Simulation summary

crystal & space group & functional & result \\
\hline
C5H9N3O & P21/c & r2SCAN+rVV10 shifted to the HSE06 gap & direct optical absorption onset E$_{onset}$ at 1 μm⁻¹ 5.49 eV; calculated E$_{onset}$ − E$_g$ 0.01 eV; direct optical absorption onset E$_{onset}$ at 10 μm⁻¹ 5.54 eV; direct absorption coefficient at 589 nm 0.00 per μm; theoretical maximum power conversion efficiency of a 0.5 μm thick solar cell from direct absorption 0.0 % \\
AuAgBaGeS$_4$ & C2 & r2SCAN+rVV10 shifted to the HSE06 gap & calculated E$_{onset}$ − E$_g$ 1.19 eV; direct optical absorption onset E$_{onset}$ at 10 μm⁻¹ 3.30 eV; direct absorption coefficient at 589 nm 0.37 per μm; theoretical maximum power conversion efficiency of a 0.5 μm thick solar cell from direct absorption 11.7 % \\
BaRh2SnP & I4mm & r2SCAN & unscreened free-carrier plasma energy ħω_p 3.38 eV; smallest principal value of unscreened ħω_p 2.53 eV; lowest plasmon frequency 8.85 eV; solar absorptivity of the opaque material 52 %; luminous transmittance T$_{lum}$ for a 10 nm thin film 32 %; hyperbolic bandwidth 0.00 eV \\
Rb3K4O4 & Amm2 & r2SCAN & E$_f$ -1.0 eV per atom \\
In$_2$KRbCl$_8$ & I-4 & r2SCAN + spin-orbit coupling & E$_g$ (r2SCAN+SOC) 4.19 eV \\
Pd$_2$Ti & Immm & r2SCAN & 11 component of the elastic stiffness tensor in Voigt notation 213 GPa; 12 component of the elastic stiffness tensor in Voigt notation 180 GPa; 13 component of the elastic stiffness tensor in Voigt notation 127 GPa; 22 component of the elastic stiffness tensor in Voigt notation 229 GPa; 23 component of the elastic stiffness tensor in Voigt notation 159 GPa; 33 component of the elastic stiffness tensor in Voigt notation 247 GPa \\
CdGeI$_4$ & C2/m & r2SCAN+rVV10 & average Bader volume per Cd atom 18.6 Å³; average Bader volume per Ge atom 19.2 Å³; average Bader volume per I atom 44.1 Å³ \\
Cu3Ga3Te4Se2 & Cc & r2SCAN+rVV10 & average Bader charge of Cu 0.28 e; average Bader charge of Ga 0.80 e; average Bader charge of Te -0.44 e; average Bader charge of Se -0.73 e \\
InNiLa$_4$ & C2/c & r2SCAN & reflectivity (450 nm) 57 %; reflectivity (550 nm) 61 %; reflectivity (633 nm) 62 %; reflectivity (650 nm) 62 % \\
Sn$_2$In$_2$Ba$_2$As & C2/m & r2SCAN & As 4p PDOS at E$_F$ (states/eV/As atom) 0.053 \\
Nb$_2$Hg$_2$O$_7$ pyrochlore & - & r2SCAN & ∂E$_g$/∂p 21.5 meV/GPa; calculated dE_g/d ln V -3.61 eV; calculated slope of the minimum direct gap vs. ln(V/V$_0$) -5.06 eV; hydrostatic bulk modulus 168 GPa \\
Co$_2$Sc$_3$Si$_4$ & C2/m & r2SCAN & unscreened plasma frequency 2.73 eV; Fermi-surface rms average of v$_F$ 2.86 ×10⁵ m/s; ρλ 20.6 ×10⁻¹⁶ Ω m²; minimum plasma frequency 1.94 eV; highest plasma frequency ω$_p$ in any direction 3.21 eV; ρλ along the most favorable axis 15.8 ×10⁻¹⁶ Ω m² \\